DFT results

Compound  Space group  Functional  Result
CoGaSn intermetallic  C2/m, monoclinic  DFT (r2SCAN)  absolute value of the spin moment μ_S at the Co site (SOC included) 0.91 Bohr magnetons
Yb₅CuSn₃ intermetallic  P6₃/mcm, hexagonal  DFT (r2SCAN)  absolute value of the spin moment μ_S at the Yb site (SOC included) 0.18 Bohr magnetons